Computed values

Crystal & Space group & System & Theory & Remark & Substitution energy E$_{sub}$ [eV] \\
\hline
TaW$_3$S$_2$Se$_6$ & P-6m2, #187 & selenium-site antimony (site 1 of 3), 1 of 18 replaced & r²SCAN+D3(BJ) & - & 2.13 \\
HfSiC$_2$ & P6$_3$mc, #186 & silicon-site tin (site 2 of 2), 1 of 12 replaced & GGA-PBEsol & - & 1.18 \\
Zr3ZnIn2 & P4/mmm & Pb substituting for In, 1 in 18 & r²SCAN+rVV10 & - & 0.43 \\
rock-salt InAs & - & indium-site ruthenium, 1 of 16 replaced & r²SCAN & doubtful & 0.48 \\
CaGa$_4$O$_7$ & C2/c, #15 & oxygen-site carbon (site 1 of 4), 1 of 14 replaced & GGA-PBEsol & - & 7.83 \\
CaAgF$_4$ & I4/mcm, #140 & fluorine-site bromine, 1 of 16 replaced & GGA-PBEsol & doubtful: it relaxed to a cell whose proportions differ from the given one's by over 8% & 2.56 \\
Ga$_3$Al$_4$As$_2$Sb$_5$ & P1, #1 & aluminum-site tin (site 3 of 4), 1 of 8 replaced & GGA-PBEsol & doubtful & 0.92 \\
Zr$_2$Nb$_3$Fe & R-3m, #166 & iron-site cobalt, 1 of 4 replaced & r²SCAN & - & -0.38 \\